ordered GeS₁.₅Se₀.₅, free-standing 2D crystal by PBEsol → mean distance to the nearest neighbour 2.425 Å, height between the outermost atoms 2.925 Å, lattice constant a 3.442 Å, lattice constant b 5.951 Å, mean distance from the Ge site to its 6 nearest neighbours 2.441 Å